Computed values

the reaction tmm* + O* → CH2C(CH)CH2* + OH* on Ru(10-11) (tmm: trimethylenemethane) was studied in harmonic transition-state theory on RPBE//rev-vdW-DF2, where its log10 of the forward rate constant in s⁻¹ (200 °C, per site at unit coverages) equals -1.2, its log10 of the forward rate constant in s⁻¹ (300 °C, per site at unit coverages) equals 1.3, its log10 of the forward rate constant in s⁻¹ (400 °C, per site at unit coverages) equals 3.1 and its log10 of the backward rate constant in s⁻¹ (300 °C, per site at unit coverages) equals 5.6.